DFT results

When YNiCu (Pmma) is calculated with r²SCAN, the average QTAIM charge of Y is 1.70 e, the average QTAIM charge of Ni is -0.95 e and the average QTAIM charge of Cu is -0.75 e.

We ran r²SCAN+rVV10 on C$_{18}$H$_{17}$NO$_{4}$ (P$\bar{1}$) and found that its average QTAIM charge of C is 0.29 e, its average QTAIM charge of H is 0.06 e, its average QTAIM charge of O is -1.19 e and its average QTAIM charge of N is -1.38 e.

When Ti$_{3}$PdZn$_{2}$ (P4mm) is calculated with r²SCAN, the average QTAIM charge of Ti is 0.92 e, the average QTAIM charge of Pd is -1.12 e and the average QTAIM charge of Zn is -0.75 e.

We ran r²SCAN on Y2Au4Zn3Al (P-4m2) and found that its average QTAIM charge of Y is 1.83 e, its average QTAIM charge of Au is -1.46 e, its average QTAIM charge of Zn is 0.19 e and its average QTAIM charge of Al is 1.62 e.